First-principles data

Crystal  Space group  Case  experiment  Theory  Remark  Highest phonon wavenumber at q = 0 (without LO–TO splitting) [1/cm]
elpasolite Cs2NaLuCl6  -  -  -  GGA-PBEsol  without LO-TO splitting  290
In2AlSbAs2  P3m1  (0001) plane strained biaxially by -0.8%  -  GGA-PBEsol  without LO-TO splitting  342
Na2NiO2  Immm  [100] axis strained uniaxially by +3%  -  r²SCAN  without LO-TO splitting  604
GeTiO4  Cmmm  on the lattice of GeSiO4  -  GGA-PBEsol  without LO-TO splitting  988
trigonal Se  P3221  -3.6% biaxial strain in the (0001) plane  unstrained Se (trigonal selenium, P3121): highest zone-centre phonon 237 cm⁻¹ (single crystal, A1, Raman)  PBE+D3(BJ)  without LO-TO splitting  196
HfSnO4  Cmmm  -0.5% uniaxial strain along [001]  -  PET-OMat-S (machine-learned potential)  without LO-TO splitting  738
InAlPAs  R3m  (0001) plane strained biaxially by +1%  -  GFN1-xTB (tight binding)  without LO-TO splitting  367
B2 WMo  -  -  -  AM05  without LO-TO splitting  192